Calculated properties

Calculations on the Pu2C3-type yttrium sesquicarbide (110)/tetragonal tin dioxide (100) interface with r2SCAN+rVV10 yield a minimum interfacial distance of 2.09 Å and an interface dipole of -3.00 eV.
With r2SCAN with HSE06's opening, we obtain for amorphous SiO2/largely crystalline HfO2 with an oxide layer of 75% Be and 25% Ga (remark: a learned potential made the glass) a calculated band gap E_g of the slab of 4.959 eV.
Calculations on the lead (111)/orthorhombic perovskite-type lanthanum scandate (001) interface with r2SCAN+rVV10 yield an interfacial separation of 2.56 Å.
Calculations on cubic gallium phosphide (110) contacted by cubic titanium nitride (100) with r2SCAN+rVV10 with HSE06 band edges (remark: this method failed a lab check: a barrier's change between two metals on one substrate) yield a barrier height Φ_Bn of 1.04 eV and a barrier height Φ_Bp of 1.17 eV.
With r2SCAN+rVV10 with HSE06 band edges, we obtain for an orthorhombic calcium orthostannate (010)/rhombohedral MgAl2Se4 (0001) heterostructure a VBO (Ca2SnO4 relative to MgAl2Se4) of -0.76 eV and a CBO (Ca2SnO4 relative to MgAl2Se4) of 1.75 eV.
Calculations on Fm-3m NaF(100) on I4/mmm Na2HgO2(110) with r2SCAN+rVV10 with HSE06 band edges yield a VBO (NaF relative to Na2HgO2) of -3.11 eV and a CBO (NaF relative to Na2HgO2) of 2.94 eV.
Calculations on the hexagonal SrPd5 (0001)/trigonal SrZn2P2 (0001) interface with r2SCAN+rVV10 (remark: this method failed a lab check: work of separation) yield an ideal work of separation (W_sep) of 2.32 J m⁻².
With r2SCAN+rVV10 with HSE06 band edges, we obtain for a cubic lead sulfide (100)/trirutile magnesium tantalate (100) heterostructure a VBO (PbS relative to MgTa2O6) of 3.28 eV.